Simulation summary

* bixbyite In2O3 (Ia-3), Bi on In's site, charge +1, spin 1/2, on the In site with 6 O at a mean 2.19 Å, about C2 symmetry, nucleus: In with 6 O at 2.13 to 2.22 Å, 3.89 Å from the atom with the most spin, mean of 2 alike: DFT-HSE06 e²Qq/h of ¹¹⁵In -102 MHz, η<sub>Q</sub> 0.64, site spin magnetisation (Voronoi-cell integration) 0.002 electrons, s contribution to the site's PAW-sphere spin magnetisation 0.001 electrons, integrated d spin density inside the atomic PAW sphere 0.001 electrons
* the reaction cyclo[C(CHO)CHCHCHCH]* + O* → cyclo[C(CO)CHCHCHCH]* + OH* on Rh(100): harmonic transition-state theory on rev-vdW-DF2 (remark: this method missed its lab check on barriers) log10(k<sub>f</sub>/s⁻¹) at 200 °C, per site at unit coverages 4.1, log10(k<sub>f</sub>/s⁻¹) at 300 °C, per site at unit coverages 5.5, log10(k<sub>f</sub>/s⁻¹) at 400 °C, per site at unit coverages 6.6, log10 of the site-normalized backward rate constant in s⁻¹ at unit coverages, 300 °C 5.6
* Al(N(CH3)2)3 adsorbed on Al/Sc-terminated Al3Sc(111) precovered with 2.0 (MeCp) per nm², 2.03 nm² cell: rev-vdW-DF2 (remark: this method missed its lab check on clean surfaces; the surface itself rearranges) adsorption energy E<sub>ads</sub> (negative = bound) -1.45 eV, adsorption energy relative to that on the clean surface (positive = destabilized) 0.58 eV
* HfZrO4 (Pc), Mg on Hf's site next to Ta on Hf's site, polar orthorhombic phase, Hf and Zr in alternate (001) planes, charge -2, spin 1/2, about C1 symmetry, nucleus: O with 1 Ta at 2.01 Å and 2 Zr at 2.07 to 2.15 Å, 2.01 Å from the atom with the most spin: DFT-HSE06 principal component of A(¹⁷O) with the smallest absolute value -2.14 MHz, ¹⁷O HFC principal value A<sub>ii</sub> (second largest in magnitude) 4.86 MHz, ¹⁷O HFC principal value A<sub>ii</sub> (greatest in magnitude) 6.57 MHz, core contribution to the ¹⁷O Fermi contact term 0.07 MHz
* NiSi (Pnma), randomly placed Zr atoms on Si sites, 12.0 per 100 lattice sites, or 24% of the Si sites, atoms at rest, averaged over directions: PBEsol + Kubo-Greenwood (remark: the lattice partly rebuilt itself on relaxing; a cell changed shape, which a film might not allow; not fully relaxed) ρ<sub>0</sub> 203 uOhm cm, residual resistivity per unit defect concentration 17 μΩ cm per % of sites
* isolated P adatom on W(211): RPBE (remark: not checked against measurements) adsorption energy relative to the free atom (negative = bound) -5.540 eV
* hydroxylated α-cristobalite SiO<sub>2</sub>(101) (single silanols, 4.9 OH/nm²), band of the bend of OH bonded to Si (mixed with the Si-O stretch of OH bonded to Si; motion of the slab's own bonds; 3 modes per cell) at the reacting site after the step O-H* + HfBr4 → O-HfBr3* + HBr, 1.6 nm² cell: DFT-PBEsol (remark: such values missed their lab check in r2SCAN+rVV10; the product may have lower forms; less sure, as it couples to atoms that were held) intensity-weighted band center in the harmonic approximation 861 cm^-1
* Si-substituted wurtzite Zn<sub>0.67</sub>Mg<sub>0.33</sub>O (cation-site fraction 2.08%) with compensating cation vacancies (cation-site fraction 2.08%), stress-free, one quasi-random Zn30Mg16SiO48 cell, single domain: DFT-r2SCAN (remark: not checked against measurements) piezoelectric coefficient e<sub>33</sub> 1.42 C/m2, piezoelectric coefficient e<sub>31</sub> -0.62 C/m2, piezoelectric coefficient e<sub>15</sub> -0.45 C/m2, effective thin-film piezoelectric coefficient e<sub>31</sub>,f -1.37 C/m2
* wurtzite GaN (P63mc), Al on Ga's site next to F on N's site, charge +1, spin 1/2, about Cs symmetry, nucleus: Ga with 4 N at 1.94 to 1.95 Å, 3.13 Å from the atom with the most spin, mean of 2 alike: r2SCAN on HSE06 geometries (remark: this charge is never the stable one) site spin magnetisation (Voronoi-cell integration) 0.008 electrons
* MoCl<sub>5</sub> adsorbed on Mo(321) with an Al precoverage of 5.4 nm⁻², 1.11 nm² cell: rev-vdW-DF2 (remark: this method missed its lab check on clean surfaces; it may split as it lands; an adsorbed state may be short-lived; the clean surface was searched harder than the layer) adsorption energy relative to that on the clean surface (positive = destabilized) 2.09 eV
* Al(CH3CH(CH2)CH3)(Me-amd) adsorbed on Al-terminated Ni2Al3(10-11), Me-amd: N,N'-dimethylacetamidinate: rev-vdW-DF2 maximum C–N bond distance in the adsorbate 1.55 Å
* adsorbate-free Si(111) (2×2) surface with adatoms and rest atoms, Cl atom (in Cl3Zr; bonded to Zr; one of 3 alike) of reacted ZrCl4 (split into Cl3Zr (on Si) and Cl (on Si)), coverage 0.65 per nm²: HSE06 ΔSCF on r2SCAN+rVV10 geometries (remark: not checked against measurements; the real surface's full reconstruction is left out; other products may be lower) chemical shift ΔE<sub>b</sub> of the chlorine 2p3/2 binding energy relative to chlorine bonded to zirconium in ZrCl<sub>4</sub> vapour -2.61 eV